Computed values

amorphous SiO2 with 4.1 Si-CH3 per nm², C atom (in C2H6Ga; bonded to 3 H and Ga; one of 2 alike) of reacted GaMe3 (split into C2H6Ga (on O) and CH3 (on Si)), coverage 0.69 per nm² | HSE06 ΔSCF on r²SCAN+rVV10 geometries (remark: its lab check passed, but had no case like this; one small patch, and a learned potential made the glass; other products may be lower) | C 1s binding energy (referenced to the vacuum level of the adsorbate-free surface, calibrated to one measured line): 289.44 eV